Within rev-vdW-DF2, Ni(CH$_3$CH(CH$_3$)NCHCHNC(CH$_3$)CH$_3$)(ads) on Ni$_2$Al$_3$(10$\bar{1}$1) with outermost Al layer is found to have a d(Ni_ads–Al_surf), shortest of 2.31 Å, a d(C_ads–Al_surf), shortest of 2.12 Å, a d(N_ads–Al_surf), shortest of 1.96 Å, a longest C–C bond in the adsorbed species of 1.53 Å, a longest Ni–N bond in the adsorbed species of 2.12 Å and a longest C–N bond in the adsorbed species of 1.52 Å.